Computed values

rutile (O2Ti), Cu on the Ti site (Cu(Ti)), charge -1, spin 1, about D2h symmetry, nucleus: Ti with 6 O at 1.92 to 2.00 Å, 3.54 Å from the atom with the most spin, mean of 4 alike / PBEsol on HSE06 geometries (remark: hardly checked against measurements for such a metal) / isotropic HFCC of titanium-47: -0.14 MHz / ⁴⁷Ti anisotropic hyperfine coupling b (A∥ = a + 2b): -0.30 MHz